Compound, Space group, Method, Calculated band-gap energy (incl. SOC) [eV]
CaScAu2Si2, P-6m2, r²SCAN, 0.00